Formula & Case & Functional & Remark & Result \\
\hline
unsupported 8-cation-layer (001) slab cleaved from ferroelectric o-HfO$_2$ (Pca21) & polar axis c, with 2 H2O taken up on each face per 26 Å² cell, faces named by its polarization as cut & LDA on r2SCAN+rVV10 geometries & the same calculation in r2SCAN+rVV10 missed its lab check; the film left that phase as it relaxed, and what it became depends on the search; rough, as the bare film leaves this phase & adsorption energy per H$_2$O relative to the bare film (negative if favorable) -1.956 eV \\
unsupported 6-cation-layer (001) slab cleaved from ferroelectric o-ZrO$_2$ (Pca21) & polar axis c, with 2 × (O replaced by NH) on each face per 27 Å² cell, faces named by its polarization as cut & one-shot HSE06 on r2SCAN+rVV10 orbitals and geometries & not checked against measurements; the film left that phase as it relaxed, and what it became depends on the search; rough, as the bare film leaves this phase & substitution energy relative to the clean slab, per O replaced by NH, with NH$_3$ as reactant and H$_2$O as by-product (negative if exothermic) 1.014 eV \\
unsupported 6-cation-layer (001) slab cleaved from ferroelectric o-Hf$_{0.5}$Zr$_{0.5}$O$_2$ (Pca21) & polar axis c, Hf and Zr in alternate planes, with 2 HCl taken up on each face per 26 Å² cell, faces named by its polarization as cut & one-shot HSE06 on r2SCAN+rVV10 orbitals and geometries & not checked against measurements; the film left that phase as it relaxed, and what it became depends on the search; rough, as the bare film leaves this phase & adsorption energy per HCl relative to the bare film (negative if favorable) -1.225 eV \\